Compound; System; Theory; Result
atomic H/Ir(111), clean surface; adsorbate density 0.98 nm^-2; r²SCAN+rVV10; shortest bond from adsorbate H to surface Ir 1.59 Å
Al(CH3CH(CH2)CH3)2(acac) on Al/Ir-terminated IrAl(110); acac: acetylacetonate; rev-vdW-DF2; "shortest H–Ir bond length between adsorbate and surface 1.90 Å; shortest C–Ir bond length between adsorbate and surface 2.17 Å; shortest O–Al bond length between adsorbate and surface 1.89 Å; shortest C–Al bond length between adsorbate and surface 2.54 Å; intra-adsorbate Al–C bond length 1.98 Å; longest C-C bond length in the adsorbate 1.54 Å"